Simulation summary

[r²SCAN] V substituting for Cu in amorphous Cu₅₀Ta₅₀, site average (remark: not checked against measurements; a learned potential made the glass; only 1 site gave a value; sites were chosen for an easy hop of the host's atom): E_bind to an adjacent Cu vacancy (> 0 for attraction) = -0.13 eV, hopping barrier to a neighbouring vacant Cu site = 1.02 eV
[RPBE on r²SCAN geometries] K substituting for Cu in amorphous Cu₅₀Ta₅₀, site average (remark: not checked against measurements; a learned potential made the glass; some hops differ from the host atom's; only 2 sites gave a value; sites were chosen for an easy hop of the host's atom): E_bind to an adjacent Cu vacancy (> 0 for attraction) = 0.78 eV
[RPBE on r²SCAN geometries] Pt substituting for Cu in amorphous Cu₅₀Zr₅₀, site average (remark: not checked against measurements; a learned potential made the glass; sites were chosen for an easy hop of the host's atom): E_bind to an adjacent Cu vacancy (> 0 for attraction) = 0.14 eV